DFT results

Within r²SCAN+rVV10, the band of the rock of CH3 bonded to Si (the highest in wavenumber of 3 such; 3 modes per cell) at the reacting site before the step O-SiMe3* + SiH2(NEt2)2 → O-SiH2(NEt2)* + SiMe3(NEt2) (earlier: SiMe3(NMe2) binds at O-H and loses NMe2 as HNMe2) on alpha-cristobalite SiO$_{2}$ (101) surface carrying 4.9 × 10¹⁴ single silanols/cm² (1.6 nm² cell) (remark: such values missed their lab check in r2SCAN+rVV10) is found to have a harmonic wavenumber of the band's lowest mode of 852 cm-1, a harmonic wavenumber of the band's highest mode of 875 cm-1, a harmonic wavenumber (as seen by a field normal to the surface) of 873 cm-1 and a harmonic wavenumber (as seen by a field parallel to the surface) of 857 cm-1.